DFT results

With r2SCAN+rVV10, we obtain for GeIrSe (space group No. 61) a density of 10.75 g/cm3, a decomposition energy ΔE_d (compound minus competing phases) of 16 meV atom⁻¹ and an E_coh per atom of 5.28 eV/atom.

With r2SCAN+rVV10, we obtain for F8SSi (space group No. 146) a density of 1.70 g/cm3, a decomposition energy ΔE_d (compound minus competing phases) of 84 meV atom⁻¹ and an E_coh per atom of 4.03 eV/atom.

With DFT-r2SCAN, we obtain for Mg2AlSi2 (space group P-3m1) a density of 2.30 g/cm3, a decomposition energy ΔE_d (compound minus competing phases) of 315 meV atom⁻¹, an E_coh per atom of 3.08 eV/atom and a DOS at the Fermi level of 0.44 per eV per atom.

Calculations on LaO6SbSi (space group No. 11) with DFT-r2SCAN yield a density of 5.28 g/cm3, a decomposition energy ΔE_d (compound minus competing phases) of 159 meV atom⁻¹ and an E_coh per atom of 5.70 eV/atom.

With DFT-r2SCAN, we obtain for B6FeMn (space group No. 187) a density of 4.94 g/cm3, a decomposition energy ΔE_d (compound minus competing phases) of 106 meV atom⁻¹, an E_coh per atom of 5.74 eV/atom and a DOS at the Fermi level of 0.31 per eV per atom.

Calculations on Mn4O15Pb7 (space group No. 7) with r2SCAN+U yield a density of 8.57 g/cm3 and a decomposition energy ΔE_d (compound minus competing phases) of 87 meV atom⁻¹.

Calculations on GaMg3N3 (space group No. 160) with DFT-r2SCAN yield a density of 3.62 g/cm3, a decomposition energy ΔE_d (compound minus competing phases) of 49 meV atom⁻¹ and an E_coh per atom of 3.99 eV/atom.

Calculations on Cu2NiV2O8 (space group P21/c) with DFT-r2SCAN yield a density of 4.91 g/cm3, a decomposition energy ΔE_d (compound minus competing phases) of 20 meV atom⁻¹ and an E_coh per atom of 5.21 eV/atom.

With DFT-r2SCAN, we obtain for BeCO3 (space group No. 91) a density of 2.27 g/cm3, a decomposition energy ΔE_d (compound minus competing phases) of -50 meV atom⁻¹ and an E_coh per atom of 6.05 eV/atom.

Calculations on LiGa2 (space group Imma) with DFT-r2SCAN yield a density of 4.72 g/cm3, an E_coh per atom of 2.69 eV/atom and a DOS at the Fermi level of 0.22 per eV per atom.

With DFT-r2SCAN, we obtain for HgRa2Sn (space group No. 225) a density of 7.84 g/cm3, a decomposition energy ΔE_d (compound minus competing phases) of -26 meV atom⁻¹ and an E_coh per atom of 2.30 eV/atom.

With DFT-r2SCAN, we obtain for Ba2GeIr2 (space group No. 71) a density of 9.76 g/cm3, a decomposition energy ΔE_d (compound minus competing phases) of 184 meV atom⁻¹, an E_coh per atom of 4.80 eV/atom and a DOS at the Fermi level of 0.66 per eV per atom.